Computed values

In4PAsSb2 (C2) / vdW-DF2 (remark: doubtful: it includes the strain energy of another functional's geometry) / formation energy -0.08 eV/atom
Al2Ga5P4Sb3 (R3m, no. 160) / TPSS / calculated band gap 0.00 eV
copper chromium gallium oxide (Cu2CrGaO4) (P-3m1, no. 164), moments aligned in the same direction / r2SCAN / volume 11.0 Å³/atom
intermetallic Hf2RuPdBi2 (I-42d, no. 122) / HLE16 (remark: doubtful: the gap is so narrow that the bands may be inverted) / hole mass (harmonic mean over directions) 0.175 m_e